DFT results

Ag2TlAlS4 in I-4, No. 82, lead replacing silver (site 1 of 2), 1/8 substitution; HSE06 (remark: doubtful); calculated widest DOS gap near the Fermi level E_F 1.167 eV